First-principles data

Calculations on YAu4 (I4/m) with r2SCAN yield a formation enthalpy of -0.62 eV per atom. Calculations on trigonal CNTi<sub>3</sub> (P3<sub>1</sub>12, trigonal) with r2SCAN yield a formation enthalpy of -1.32 eV per atom. Calculations on ZnS2 (Pnnm) with HSE06 yield a formation enthalpy of -0.46 eV per atom. With r²SCAN+rVV10, we obtain for SrCa2Cd2S5 (R3m) a formation enthalpy of -1.76 eV per atom. With PBEsol, we obtain for hexagonal N<sub>3</sub>Pt<sub>2</sub>Ta<sub>4</sub> (P6<sub>3</sub>/mmc, hexagonal) a formation enthalpy of -1.03 eV per atom. Calculations on monoclinic Ag<sub>2</sub>Bi<sub>2</sub>Ca<sub>2</sub>Ge<sub>2</sub>H<sub>2</sub>O<sub>2</sub>Se<sub>7</sub> (P2<sub>1</sub>/m, monoclinic) with r²SCAN+rVV10 yield a formation enthalpy of -0.90 eV per atom. Calculations on Cu2Ni2VW3O16 (P2) with r2SCAN yield a formation enthalpy of -1.84 eV per atom. With r2SCAN, we obtain for La4Zn2TaVO12 (No. 2) a formation enthalpy of -3.14 eV per atom. Calculations on monoclinic F<sub>16</sub>O<sub>16</sub>P<sub>8</sub>TcTl<sub>7</sub> (C2/m, monoclinic) with r²SCAN+rVV10 yield a formation enthalpy of -2.20 eV per atom. Calculations on SrZnMn(PO4)2 (P-1) with r²SCAN+U yield a formation enthalpy of -2.64 eV per atom. With r²SCAN+rVV10, we obtain for orthorhombic Br<sub>3</sub>Tc (Pmmn, orthorhombic) a formation enthalpy of -0.50 eV per atom. With r2SCAN, we obtain for orthorhombic Co<sub>2</sub>Mo<sub>3</sub>Si<sub>3</sub> (Cmcm, orthorhombic) a formation enthalpy of -0.34 eV per atom.